formula & space group & system & method & electron work function [eV] \\
\hline
(210) Ca$_2$In surface & Pnma & - & DFT-PBEsol & 3.12 \\
(213) PbTe$_2$ surface & I4/mcm & - & r2SCAN+rVV10 & 4.90 \\
(101) Li$_2$BaAs surface & P4/nmm & - & r2SCAN+rVV10 & 1.99 \\
(231) AuZn$_4$ surface & I4/m & - & DFT-r2SCAN & 4.29 \\
(101) Sc$_2$SbS surface & Pnma & - & DFT-r2SCAN & 3.71 \\
(112) HfNbGe surface & Pnma & - & DFT-r2SCAN & 4.02 \\
(041) PdAuPb surface & Cmcm & - & DFT-r2SCAN & 4.33 \\
(211) V$_6$CoRh surface & Pm$\bar{3}$ & - & DFT-r2SCAN & 4.01 \\
(1$\bar{1}$0) Ni$_8$GeSi$_7$ surface & P$\bar{1}$ & ISPIN = 1 & DFT-r2SCAN & 4.57 \\
(10$\bar{1}$0) Tb$_6$CoBi$_2$ surface & P$\bar{6}$2m & - & DFT-r2SCAN & 3.09 \\
(100) Ta$_8$W surface & I4/mmm & - & DFT-PBEsol & 3.91 \\
(203) Sc$_6$As$_2$S surface & C2/m & - & DFT-r2SCAN & 3.39 \\